two-layer PtTeSe by r²SCAN+rVV10 -> layer-breathing force constant per unit area (Kz) 65.6 GPa/nm, tangential stiffness 62.5 GPa/nm, van der Waals gap (nucleus to nucleus) 2.54 Å